breaking by HF2⁻ in the presence of NH4⁺, in water, of the Si-Si bond of an edge SiH(OH)-Si on a ten-atom silicon cage capped with H (a (100)-face cluster model of silicon), microsolvated by 3 additional H2O, c(preassociated etchant) = 1 mol/L, associative path | ωB97M-V/SMD//B3LYP-D4 (remark: this method missed its lab check) | E_elec(PC) rel. to isolated reactants -120.6 kJ/mol
the aqueous cleavage of the Si-O bond of Si(OH)F2-OSiH3 (a cluster model of SiO2) by acid hydrolysis with H3O⁺, 1 further explicit water, etchant at 1 mol/L, associative path | ωB97M-V/SMD//B3LYP-D4 (remark: this method missed its lab check; with so few waters the separated reactants lie too high, so the etchant seems too reactive) | E_elec(PC) rel. to isolated reactants -0.1 kJ/mol
NH3-mediated hydrolytic cleavage of the Si–Si bond of the silicon model cluster SiF3-SiH3 in water, associative attack at 1 molar etchant, with 3 more water molecules included explicitly | ωB97M-V/SMD//B3LYP-D4 (remark: this method missed its lab check) | E_elec(PC) rel. to isolated reactants -213.7 kJ/mol
the aqueous cleavage of the Si-N bond of Si(CH2SiH3)(OH)2-NHSiH3 (a cluster model of SiCN) by OH⁻ with N(CH3)4⁺, 3 further explicit waters, etchant at 1 mol/L, its parts already together, associative path | ωB97M-V/SMD//B3LYP-D4 (remark: this method missed its lab check) | E_elec(PC) rel. to isolated reactants -107.2 kJ/mol